Calculated properties

r2SCAN+U predicts that Mn₂O₃ (manganese(III) oxide) (R-3) has a magnetic moment per atom of 0.00 Bohr magnetons per atom.
r2SCAN+rVV10 predicts that Sn₆Cu₉Sb₂ (P-3m1) has a shear modulus of 25 GPa and a Young's modulus of 70 GPa.
r²SCAN predicts that ScY₃O₆ (R-3) has a shear modulus of 68 GPa and a Young's modulus of 179 GPa.
r²SCAN predicts that AlFeCo₂ (P4/mmm) has a volume per atom of 11.4 A^3/atom.
r²SCAN predicts that PdRe₃Ta₄ (P4/mmm) has a volume per atom of 16.3 A^3/atom.
HSE06 gives ZrSrBaO₄ (Pnma) an E_form of -3.19 eV atom⁻¹.
r²SCAN predicts that Fe₅Sb₂Te₂ (P4₂/m) has a mean specific surface energy of the Wulff polyhedron of 0.38 J/m^2, a percentage area of the main crystallographic form in the equilibrium habit of 79 %, an equilibrium crystal shape (ECS) flatness of 1, an elongation ratio of the Wulff shape of 2.46, a sphericity of the equilibrium crystal shape of 0.78 and a nanoparticle formation energy (size 5 nm) of 0.086 eV atom⁻¹.
r²SCAN predicts that Ti₁₅Sr₁₆PoO₄₈ (R-3) has a ρ of 5.29 g cm⁻³, a signed distance to the hull of all other phases (positive above) of 18 meV per atom and a cohesive energy Ec of 6.31 eV atom⁻¹.
r²SCAN predicts that the (11-20) surface plane of delafossite copper gallium oxide (R-3m) (on: cation) has an adsorption energy for H₂O bound to a cationic metal or metalloid centre of -1.05 eV.
r2SCAN+rVV10 gives the (100) surface plane of SnLa₂CaO₆ (P2₁/c) a surface energy σ of 1.40 J/m^2.
the study of doping limits (r2SCAN+rVV10, against HSE06's band edges) predicts that Al₂GeSe₄ (P-3m1) has a lowest Fermi level attainable by p-type doping, referenced to the VBM of 0.49 eV and an n-type Fermi-level pinning position below the conduction band edge of 1.29 eV.
r²SCAN predicts that the (001) surface plane of ordered NiSb₀.₅As₀.₅ (Pmmn) (remark: on (001), next to Ni) has an activation barrier Ea for dissociative adsorption of H₂(g) calculated with the r2SCAN functional of 0.36 eV and an ETS for H₂ dissociation in r2SCAN of 0.36 eV.
r2SCAN+rVV10 predicts that Zn2SnSiN4 (Pc) has a volume per atom of 11.7 A^3/atom.
r²SCAN gives CeNb2C3 (P-3m1) a ρ of 7.81 g cm⁻³, a signed distance to the hull of all other phases (positive above) of 30 meV per atom, a cohesive energy Ec of 7.15 eV atom⁻¹ and a total DOS at the Fermi energy of 0.47 per eV per atom.
r²SCAN predicts that PaIrSn (F-43m) has a bulk modulus B of 148 GPa.
r²SCAN predicts that Re₂Zr₃Si₃C (P6₃/mcm) has a magnetic moment per atom of 0.00 Bohr magnetons per atom.